DFT results

compound & space group & method & frequency of the softest optical mode at the Brillouin-zone center [cm-1] & frequency of the highest optical mode at the Γ point (LO–TO splitting included) [cm-1] \\
\hline
Ga2Se5 & C2/m & r2SCAN+D4 & -71 & 311 \\